Measurements on undoped Cu2CdSiS4 (wurtz-stannite, Pmn21) find a band gap of 2.45 eV (300 K, indirect).
Task: estimate the r²SCAN+D3(BJ)-ATM result for Pd on the Cd site (PdCd) in Cu2CdSiS4 in Pmn21 (1/4 substitution).
Answer: theoretical largest Eg near the Fermi energy 1.390 eV and theoretical HOMO-LUMO energy gap ΔEHL 0.000 eV

As measured, undoped Li2ZnGeSe4 (monoclinic, Pc) has a band gap of 2.5 eV (approximate value).
Q: What does DD-PBE0 give for S on the Se site (SSe) (site 3 of 4) in wurtz-kesterite Li2ZnGeSe4 (1/16 substitution)?
A: The theoretical largest Eg near the Fermi energy is 3.197 eV and the theoretical HOMO-LUMO energy gap ΔEHL is 3.197 eV.

Q: What does MGGAC give for a (100)-oriented surface of Zr2Rh2In in P4/mbm (11.2 Å thick film)?
A: The work function φ is 3.73 eV.

Task: estimate the HSE06+D3(BJ) result for I on the S site (IS) (site 6 of 7) in ordered WS1.75Te0.25 in Pm (1/28 substitution) (remark: doubtful: the k-mesh, or the interpolation on it, may be too coarse).
Answer: theoretical largest Eg near the Fermi energy 0.935 eV

Q: What does PBEsol give for a (100)-oriented surface of ZrWCoSi2 in I-4m2 (5.6 Å thick film)?
A: The total magnetic moment per atom is 0.09 μB per atom.

Task: estimate the AM05 result for Al on the Ti site (AlTi) in ilmenite NiTiO3 (1/8 substitution) (remark: not the ground state; doubtful: the moment doesn't fit the electron count, so bands are partly filled on this k-mesh).
Answer: total magnetic moment per cell 16.45 μB and maximum site-projected spin moment 1.538 μB

Task: estimate the r²SCAN result for a neutral missing W atom (VW) in A15 W3Si (supercell of 32 atoms).
Answer: average outward movement of the atoms coordinating the defect site -0.046 Å and largest displacement magnitude among host-lattice atoms 0.140 Å

Q: What does r²SCAN give for Cu2CdSnS2Se2 in Fmm2?
A: The theoretical largest Eg near the Fermi energy is 0.295 eV and the theoretical HOMO-LUMO energy gap ΔEHL is 0.195 eV.

Task: estimate the PBEsol result for NaLiMgZrSe4 in P2/m.
Answer: reciprocal of the direction-averaged inverse hole effective mass 0.415 m0, GH 26.73 GPa, polycrystalline Young's modulus (Hill) 66.85 GPa, frequency of the highest optical mode at Γ in the computed cell 286.0 cm^-1, energy relative to the composition-weighted average of Na2MgZrSe4 and Li2MgZrSe4 in their P2/m forms 18.65 meV atom⁻¹ and polycrystalline Poisson's ratio ν (Hill average) 0.251

Q: What does PBEsol give for Pt9Pd2Sb in P4/mmm?
A: The density of states within about 0.4 eV of the Fermi energy is 1.189 states/eV per atom.

Task: estimate the r²SCAN result for a (100) thin film of Pd4Au5 (t_film ≈ 8 Å, surface ∥ parent {110}_cubic, outermost Au → Cu).
Answer: density of states within about 0.2 eV of the Fermi energy 0.660 states/eV per atom

Task: estimate the HSE06 result for a (110)-oriented surface of ordered Ta0.2Nb0.8Mn in P4/mmm (8.6 Å thick film) (remark: doubtful).
Answer: work function φ 4.41 eV

Q: What does PBEsol give for a (001) thin film of Cu2Al (≈11 Å thick, Al → Ag substitution at the outermost Al sites)?
A: The ⟨dNN⟩ is 2.524 Å, the geometric thickness (center to center of the outermost atoms) is 9.557 Å and the separation between a replacement atom and the closest atom in the rest of the thin film is 2.595 Å.

When bulk CdSiP2 (I-42d) is measured, the band gap is 2.2 eV.
Task: estimate the HSE06 result for a (110)-oriented surface of CdSiP2 in I-42d (10.0 Å thick film).
Answer: theoretical band-gap energy 1.73 eV

Q: What does PBEsol give for Y3MnAl3Si2 in P-62m?
A: The ρ is 4.530 g cm⁻³, the ⟨dNN⟩ is 2.705 Å, the lattice parameter a is 6.821 Å, the length of lattice vector c is 4.174 Å and the Si–neighbour distance averaged over the 9 closest atoms is 2.843 Å.

Task: estimate the r²SCAN result for a (100)-oriented surface of YbNi2P2 in I4/mmm (11.5 Å thick film).
Answer: theoretical band-gap energy 0.00 eV

Task: estimate the SevenNet-l3i5 (machine-learned potential) result for the neutral Cu interstitial (Cu_{i}) in NaO in P63/mmc (32-atom host supercell, O-rich regime).
Answer: E_f 0.86 eV

Q: What does SevenNet-l3i5+D3(BJ) (machine-learned potential) give for Al2CO in I-42d?
A: The GH is 70.52 GPa, the polycrystalline Young's modulus (Hill) is 186.9 GPa, the C11 is 221.0 GPa, the C12 is 161.6 GPa, the C13 is 142.8 GPa and the C33 is 271.1 GPa.

Task: estimate the r²SCAN+SOC result for a neutral Zn-on-Al antisite in BaPdZnAl in R3m (32-atom cell, from the pure elements).
Answer: E_f 0.28 eV

Q: What does PBEsol give for MnFeNi2 in R3m (remark: doubtful; without LO-TO splitting)?
A: The maximum zone-center phonon frequency (no LO-TO splitting) is 304 cm^-1.

Q: What does r²SCAN give for a (100)-oriented surface of FePd2Ni6 in C2/m (10.2 Å thick film)?
A: The total magnetic moment per atom is 0.93 μB per atom.

Task: estimate the HSE06 result for vanadium on the Si site in wurtzite-stannite Cu2HgSiS4 (1/4 substitution).
Answer: lattice parameter a 7.651 Å, b lattice parameter 6.528 Å, length of lattice vector c 6.308 Å, average bond length at the dopant site (4 nearest neighbors) 2.222 Å and volume change per atom 0.744 %

Q: What does HSE12 give for an ultrathin sheet of NaAlP2Se6 in C2 (2L)?
A: The IP is 6.94 eV.

Task: estimate the PBEsol result for Ba2SiS5 in Cm.
Answer: reciprocal of the direction-averaged inverse hole effective mass 0.890 m0